DFT results

crystal & system & method & result \\
\hline
cubic zinc-blende AlN with 33.3% of the cations substituted by Mg and 16.7% by V & relaxed lattice parameters and positions (zero stress), one Al$_{24}$Mg$_{16}$V$_8$N$_{48}$ SQS, no configurational averaging & r2SCAN+rVV10 & volume per cation site 22.57 Å3 \\
polar o-ZrO$_2$ with 3.12% of the cations replaced by Ca and 1.56% of the O sites left vacant as compensation & (001) film with ε$_{xx}$ = ε$_{yy}$ = +2% in the film plane, one Zr$_{31}$CaO$_{63}$ SQS supercell, homogeneous reversal, former spacer layers carrying the polarization afterwards and former polar layers acting as spacers & r2SCAN+rVV10 & transition-state volume per cation 35.19 Å3; computed energy band gap (at the transition state) 3.9 eV \\
wurtzite Ga0.75Sc0.25N with B on 16.7% of the cation sites & stress-free, one quasi-random Ga28Sc12B8N48 cell, uniform polarization reversal through the layered hexagonal structure & r2SCAN+rVV10 & transition-state volume per cation 22.46 Å3; c/a at the transition state 1.490; computed energy band gap (at the transition state) 2.2 eV \\
polar orthorhombic (Pca21) Hf0.5Zr0.5O2 with Mg on 3.12% of the cation sites and compensating vacancies on 1.56% of the O sites & (111) film at -1% biaxial strain, one quasi-random Zr16Hf15MgO63 cell, uniform polarization reversal with oxygen crossing the cation planes, through Pbcm & r2SCAN+rVV10 & transition-state volume per cation 32.63 Å3; computed energy band gap (at the transition state) 3.9 eV \\